Computed values

Crystal & Symmetry & System & Functional & Remark & Result \\
\hline
gas-phase dissociation SnEtCl2⁺ → SnEtCl⁺ + Cl & - & - & ωB97M-V//ωB97X-D3(BJ) & not checked against measurements & ΔE of dissociation at 0 K 3.08 eV \\
the reaction COOH* → CO2* + H* on Al/Ni-terminated NiAl(110) & - & - & optB88-vdW//rev-vdW-DF2 & not checked against measurements & energy change of the surface reaction, each species adsorbed on its own -0.39 eV \\
rutile TiO$_2$ & P4$_2$/mnm & vanadium atom occupying a Ti lattice site & DD-RSH-CAM & a charge may not be stable; this method missed its lab check & maximum stable charge state 1 e; lowest thermodynamically stable charge state -3 e \\
atomic Si adlayer on Co/Si-terminated CoSi(100) & - & slab area 1.17 × 10⁻¹⁴ cm² per cell & rev-vdW-DF2 & lies above a mixture of thinner and denser layers in rev-vdW-DF2 & electron work function at a surface coverage of 5.1 nm⁻² 4.78 eV; average Bader charge per adsorbate at a coverage of 5.1 nm⁻² 0.12 e; electron work function at a surface coverage of 7.7 nm⁻² 4.73 eV; average Bader charge per adsorbate at a coverage of 7.7 nm⁻² 0.11 e; electron work function at a surface coverage of 10.2 nm⁻² 4.56 eV; average Bader charge per adsorbate at a coverage of 10.2 nm⁻² 0.10 e \\